| Formula | Space group | Case | Functional | Remark | Result |
|---|---|---|---|---|---|
| excess nitrogen atom in a-Ta₅₀N₃₂O₁₈ | - | no ZPVE, mean of per-cell values | RPBE on rescaled r2SCAN geometries | not checked against measurements; a site's energy may be too low, if the glass itself settled; a most stable site has a host atom moved to another place, and a lower one may have been missed; a cell of the glass isn't fully settled; a learned potential made the glass | dissolution energy per atom from gaseous N₂ at the most stable site -1.77 eV |
| near-interface V_O–H defect in the a-Al₂O₃/β-Ga₂O₃(-201) stack | - | d_int = 3.1 Å (in a-Al₂O₃, from interface #1) | HSE06 hybrid DFT | one site in one model; the passivant doesn't stay bonded at the defect; this method missed its lab check | isotropic part of the 27Al hyperfine tensor at the atom with the largest spin, charge state +2 649.5 MHz |
| beta-Si₃N₄ | - | boron on the silicon site paired with antisite silicon on the nitrogen sublattice, nitrogen site having 3 silicon neighbours, mean distance 1.74 Å, excess of spin-up over spin-down worth 1 μB at charge -1 and 0 μB at charge -2, charge -1 relaxed to a metastable form | r2SCAN meta-GGA | one charge is never the lowest (negative U); the same atoms are lower as another defect | generalized coordinate change ΔQ, charge states -1/-2 2.64 amu^½ Å; maximum atomic displacement between charge states -1 and -2 0.42 Å |
| Ga on Si's site near the interface of amorphous SiO2 on amorphous InGaZnO4 | - | 1.8 Å into the amorphous SiO2 from interface 2, at a site bonded to 4 O | HISS | one site in one model; involves a charge at which the stack's own anions bond to each other; not converged with the cell's size; the same calculation in HSE06 missed its lab check | (+1/-1) charge transition level above the VBM of amorphous InGaZnO₄ 1.36 eV |
| gaseous YCl3(thf) | - | name: trichloro(tetrahydrofuran)yttrium | r2SCAN-D4//ωB97X-D3(BJ) | not checked against measurements | vertical IP 9.74 eV; adiabatic ionization energy (AIE) 9.45 eV; electron affinity E(optimized neutral) − E(optimized anion) 0.45 eV; VDE (anion) 1.19 eV |
| N₂* on PhEt-covered Mo(110) (1.7 PhEt nm⁻²) | - | 1.75 nm² cell, PhEt: ethylbenzene | r2SCAN+rVV10//rev-vdW-DF2 | the same calculation in rev-vdW-DF2 missed its lab check on clean surfaces; the search may have missed a lower arrangement of the layer | adsorption energy E_ads (negative = bound) -1.85 eV |
| W₂C | P-31m | bismuth diffusion by exchange with a vacancy, replacing tungsten, with a tungsten-site vacancy as its partner | optB86b-vdW on r2SCAN geometries | the same calculation in r2SCAN missed its lab check | activation energy of diffusion at a fixed vacancy concentration 1.94 eV |
| amorphous Al₂O₃ on cubic bixbyite In₂O₃(001) | - | Hf on In's site with added H (charge +2; 3.6 Å into the bixbyite In2O3 from the interface; nearest its centre are H at 1.5 Å, Hf at 1.5 Å and O at 1.8 Å) in a stack | PBEsol on HSE06 geometries | atoms' shifts narrowly missed their lab check; one small model of the interface | defect-induced initial-state In 3d CLS of a single atom at 2.6 Å from the centre of the defect 0.82 eV; defect-induced initial-state In 3d CLS of a single atom at 2.7 Å from the centre of the defect 0.86 eV; defect-induced initial-state In 3d CLS of a single atom at 2.8 Å from the centre of the defect 0.72 eV; defect-induced initial-state In 3d CLS of a single atom at 2.9 Å from the centre of the defect 0.65 eV; mean defect-induced chemical shift of the oxygen 1s binding energy (initial state, 2 atoms at 3.3 Å from the defect centre) 0.60 eV; defect-induced initial-state In 3d CLS of a single atom at 3.7 Å from the centre of the defect 0.72 eV |
| amorphous SiO₂ surface carrying 4.1 × 10¹⁴ OH/cm² | - | band of the Si-O stretch of OH bonded to Hf and Si (one mode per cell) at the reacting site before the step O-H* + O-Hf(OMe)3* → (O)2Hf(OMe)2* + MeOH (earlier: Hf(OMe)4 monomer binds at O-H and loses OMe as MeOH), cell area 1.5 nm² | rev-vdW-DF2 | such values missed their lab check in r2SCAN+rVV10; one small patch, and a learned potential made the glass | ω_harm 833 cm-1 |
| β-Ga₂O₃ | - | zirconium on the gallium site paired with an oxygen self-interstitial, energetically preferred configuration in each charge state | r2SCAN meta-GGA | the pair may not be bound; not checked against measurements | relaxation volume at charge +2, Fermi level at the top of the valence band 15.5 Å^3; relaxation volume for q = +2, EF at the CBM 30.0 Å^3 |
| bare Cu2O(111) | - | C atom (in C2F3O2; bonded to 2 O and C) of reacted CF3COOH (split into C2F3O2 (on Cu) and H (on O)), coverage 0.81 per nm² | r2SCAN ΔSCF on r2SCAN+rVV10 geometries | not checked against measurements; another termination may be more stable; the surface is metastable, as it has a lower form; includes a rearrangement of the slab; other products may be lower; less sure, as electrons probably drifted into a level that the hole pulls down | C 1s binding energy shift relative to C bonded to 2 O and C in gas-phase CF₃COOH -3.37 eV; final-state contribution to the C 1s core-level shift relative to C bonded to 2 O and C in gas-phase CF₃COOH -2.90 eV |
| amorphous InGaZnO₄ quenched at 270 K/ps | - | O atom (neighbours Ga at 1.94 Å (which has 3 O), In at 2.11 Å (5 O), In at 2.20 Å (5 O), In at 2.28 Å (6 O); 3.57 Å from the defect) at an O vacancy holding one H (charge 0; as H on metal; the missing O was bonded to 2 In and 1 Ga; nearest metals Ga at 1.9 Å, In at 2.3 Å, Zn at 2.7 Å, In at 2.7 Å and In at 3.6 Å) | HSE06 on r2SCAN geometries | not checked against measurements; a learned potential made the glass; it may ionize in a larger cell; this form is never the stable one in HSE06 | ¹⁷O Fermi contact term -81.6 MHz; ¹⁷O hyperfine tensor eigenvalue closest to zero -72.5 MHz; intermediate-magnitude principal component of the oxygen-17 hyperfine interaction -72.9 MHz; ¹⁷O hyperfine coupling Azz (largest-magnitude principal value) -99.3 MHz |